Computed values

Co-Rh-Zn compound CoRh$_2$Zn in Fm-3m, double counting: fixed, kelvin: 600 | PBEsol+DMFT at 600 K with a fixed double counting | spectral weight on magnetic ions normalised to the total at the poorer edge of the DMFT energy gap, assigned 0 if there is no gap or a broad band sets it 0.0 %
Fe-Ir-Pt compound Fe$_2$IrPt in I4/mmm, double counting: fixed, kelvin: 600 | PBEsol+DMFT at 600 K with a fixed double counting | spectral weight on magnetic ions normalised to the total at the poorer edge of the DMFT energy gap, assigned 0 if there is no gap or a broad band sets it 0.0 %
Cr1 Si1 Te3 in R-3, double counting: following, kelvin: 600 | PBEsol+DMFT at 600 K | spectral weight on magnetic ions normalised to the total at the poorer edge of the DMFT energy gap, assigned 0 if there is no gap or a broad band sets it 9 %
Co$_3$RhN (cobalt rhodium nitride) in Pm-3m, double counting: fixed, kelvin: 600 | PBEsol+DMFT at 600 K with a fixed double counting | spectral weight on magnetic ions normalised to the total at the poorer edge of the DMFT energy gap, assigned 0 if there is no gap or a broad band sets it 0.0 %